Calculated properties

- TlHoS2 (space group R-3m): a search for surface states (r2SCAN+rVV10) (remark: 4f levels left out) calculated band gap narrowing due to unoccupied surface states 0.00 eV, calculated in-gap extent of occupied surface states above the bulk VBM 0.00 eV, calculated total in-gap energy width of surface states 0.00 eV
- EuPb(110) surface (space group P4/mmm): DFT-r2SCAN (remark: on (110), N next to Eu, H to Pb) dissociative chemisorption energy of NH3 with fragments on neighbouring sites at the r²SCAN level -0.20 eV
- Ti2Zn2In (space group Cmmm): r2SCAN+rVV10 (remark: the magnetic order is undecided) site magnetic moment (max.) 0.17 μ_B, saturation magnetization 0.00 T, Fermi-level spin polarization magnitude 0.00 %, energy of the lowest non-ferromagnetic order relative to the ferromagnetic state 0.0 meV per magnetic atom
- LaSnBi(151) surface (space group Cmcm): r2SCAN+rVV10 work function Φ 3.71 eV
- PbNbSe2 (space group P63/mmc): r2SCAN+rVV10 K0 67 GPa
- Mg2Hg3S5 (space group I-4m2): DFT-HSE06 calculated electronic band gap 1.65 eV
- Sc5Pd2Ga5(130) surface (space group Immm): DFT-r2SCAN (remark: perhaps lowered by a distortion) specific surface energy 1.33 J m⁻²
- Zr2TiN2 (space group C2/m), interstitial Cl: DFT-r2SCAN (remark: with one N atom pushed out of its site) ΔV on adding one Cl atom 11.6 Å3
- GdFe4B(21-31) surface (space group P6/mmm): DFT-r2SCAN specific surface energy 2.29 J m⁻²
- SrRhGa4Ge2 (space group P4/mmm): DFT-r2SCAN ρ_calc 6.61 g cm⁻³, formation energy with respect to competing phases 27 meV/atom, cohesive energy per atom 3.75 eV per atom, N(EF) 0.23 per eV per atom
- Dy6RuCd5 (space group Cmmm): DFT-r2SCAN average vacancy-set energy 1.16 eV
- Sc2MoO6 (space group P321): DFT-r2SCAN atomic volume 11.6 Å³/atom